Computed values

Within r2SCAN with HSE06 band edges, interstitial As in CuPt-ordered Ga2AsP [R3m] is found to have a zero-phonon line for hole capture in charge state -1 of 0.99 eV, a relaxation energy E_rel (hole capture, initial charge -1) of 0.26 eV, a mean phonon energy of the q → q + 1 hole-capture transition with q = -1 of 28 meV, a luminescence peak if a centre of charge -1 captures a hole radiatively of 0.73 eV and an emission FWHM at 300 K for hole capture in charge state -1 of 0.29 eV.
A C_Ga center in zinc blende GaAs was studied in HSE06 hybrid DFT, where its zero-phonon line for hole capture in charge state 0 equals 1.02 eV, its relaxation energy E_rel (hole capture, initial charge 0) equals 0.15 eV, its mean phonon energy of the q → q + 1 hole-capture transition with q = 0 equals 26 meV, its luminescence peak if a centre of charge 0 captures a hole radiatively equals 0.87 eV and its emission FWHM at 300 K for hole capture in charge state 0 equals 0.22 eV.
Within r2SCAN with HSE06 band edges, a Pd_Zn center in PdZnSr2O5 [No. 36] is found to have a zero-phonon line for hole capture in charge state 0 of 1.39 eV, a relaxation energy E_rel (hole capture, initial charge 0) of 0.70 eV, a mean phonon energy of the q → q + 1 hole-capture transition with q = 0 of 28 meV, a lower limit of the Huang-Rhys parameter for hole capture at q = 0 of 25.3, a classical activation barrier to radiationless hole capture at a centre of charge 0 of 0.17 eV and a luminescence peak if a centre of charge 0 captures a hole radiatively of 0.69 eV.
Zr on La's site in La2ZnPtO6 [P21/c] was studied in r2SCAN with HSE06 band edges (remark: further charges may be stable), where its zero-phonon line for hole capture in charge state -1 equals 2.54 eV, its relaxation energy E_rel (hole capture, initial charge -1) equals 1.05 eV, its mean phonon energy of the q → q + 1 hole-capture transition with q = -1 equals 41 meV, its lower limit of the Huang-Rhys parameter for hole capture at q = -1 equals 25.9, its classical activation barrier to radiationless hole capture at a centre of charge -1 equals 0.52 eV and its luminescence peak if a centre of charge -1 captures a hole radiatively equals 1.49 eV.
A Re_W center in WZn2O4 [No. 15] was studied in r2SCAN with HSE06 band edges, where its ZPL (e⁻ capture at q = 0) equals 0.97 eV and its classical activation energy for non-radiative electron capture by a centre of charge 0 equals 0.06 eV.
A Nb_i center in tetragonal NbLaO4 was studied in r2SCAN with HSE06 band edges (remark: further charges may be stable), where its ZPL (e⁻ capture at q = +5) equals 3.12 eV, its Franck-Condon shift dFC for capture of an electron by a center of charge +5 equals 0.81 eV, its mean phonon energy ħω for electron capture at q = +5 equals 64 meV, its lower bound on the Huang–Rhys factor S for electron capture in charge state +5 equals 12.7, its classical activation energy for non-radiative electron capture by a centre of charge +5 equals 1.64 eV and its luminescence peak if a centre of charge +5 captures an electron radiatively equals 2.31 eV.
A Bi_O center in anti-Ruddlesden–Popper Bi2Ca4O was studied in r2SCAN+rVV10 with HSE06 band edges, where its zero-phonon line for hole capture in charge state -1 equals 0.89 eV.
Within HSE06 hybrid DFT, a N_Al center in 2H-AlN is found to have a zero-phonon line for hole capture in charge state -1 of 2.81 eV, a relaxation energy E_rel (hole capture, initial charge -1) of 1.37 eV, a mean phonon energy of the q → q + 1 hole-capture transition with q = -1 of 65 meV, a lower limit of the Huang-Rhys parameter for hole capture at q = -1 of 21.0, a classical activation barrier to radiationless hole capture at a centre of charge -1 of 0.38 eV and a luminescence peak if a centre of charge -1 captures a hole radiatively of 1.44 eV.
A Nb_i center in ferroelectric NbLiO3 [No. 161] was studied in r2SCAN with HSE06 band edges, where its zero-phonon line for hole capture in charge state +4 equals 3.91 eV, its relaxation energy E_rel (hole capture, initial charge +4) equals 0.86 eV, its mean phonon energy of the q → q + 1 hole-capture transition with q = +4 equals 74 meV, its luminescence peak if a centre of charge +4 captures a hole radiatively equals 3.05 eV and its emission FWHM at 300 K for hole capture in charge state +4 equals 0.63 eV.
Within r2SCAN with HSE06 band edges, W on Ta's site in AgTaO3 [R-3c] (remark: further charges may be stable) is found to have a zero-phonon line for hole capture in charge state 0 of 3.01 eV, a relaxation energy E_rel (hole capture, initial charge 0) of 0.74 eV, a mean phonon energy of the q → q + 1 hole-capture transition with q = 0 of 88 meV, a lower limit of the Huang-Rhys parameter for hole capture at q = 0 of 8.4, a classical activation barrier to radiationless hole capture at a centre of charge 0 of 1.74 eV and a luminescence peak if a centre of charge 0 captures a hole radiatively of 2.27 eV.
Within HSE06 hybrid DFT, a Fe_i center in diamond cubic Si [No. 227] is found to have a zero-phonon line for hole capture in charge state 0 of 0.76 eV, a relaxation energy E_rel (hole capture, initial charge 0) of 0.10 eV, a mean phonon energy of the q → q + 1 hole-capture transition with q = 0 of 40 meV, a luminescence peak if a centre of charge 0 captures a hole radiatively of 0.66 eV and an emission FWHM at 300 K for hole capture in charge state 0 of 0.19 eV.
Hf on Sr's site in Ruddlesden-Popper Sr2HfO4 [I4/mmm] was studied in r2SCAN with HSE06 band edges (remark: further charges may be stable; The perfect crystal gains by a distortion that a defect or a carrier set off in another calculation, so it is probably unstable at 0 K, and these numbers are for the undistorted form; From another starting structure this defect rearranged the whole cell, so a lower form exists, its energies are upper limits, and its levels may be wrong), where its zero-phonon line for hole capture in charge state +1 equals 4.37 eV, its relaxation energy E_rel (hole capture, initial charge +1) equals 1.39 eV, its mean phonon energy of the q → q + 1 hole-capture transition with q = +1 equals 45 meV, its lower limit of the Huang-Rhys parameter for hole capture at q = +1 equals 30.5, its classical activation barrier to radiationless hole capture at a centre of charge +1 equals 1.61 eV and its luminescence peak if a centre of charge +1 captures a hole radiatively equals 2.99 eV.